Simulation summary

At the r2SCAN+rVV10 level, AbA/BaB/AcA/BaB/AbA-stacked 5-layer MoS₂ (site letters run upward through the stack, cations lowercase and anions uppercase) (remark: not checked against measurements) shows a conduction band edge at a fraction 0.53 of the path from Γ to K with respect to the vacuum level above the slab of -4.387 eV, a contribution of layer 1 from the bottom to the conduction band minimum of 12 %, a contribution of layer 2 from the bottom to the conduction band minimum of 27 %, a contribution of layer 3 from the bottom to the conduction band minimum of 22 %, a contribution of layer 4 from the bottom to the conduction band minimum of 27 % and a contribution of layer 5 from the bottom to the conduction band minimum of 12 %.